a-InGaZnO4 cooled at a rate of 270 × 10¹² K/s, Zn atom (bonded to 4 O at 1.88 to 2.47 Å), defect-free, quenched sample 3 by LAK on r2SCAN geometries (remark: such values missed their lab check; a learned potential made the glass) -> quadrupole coupling C_Q of ⁶⁷Zn 45.9 MHz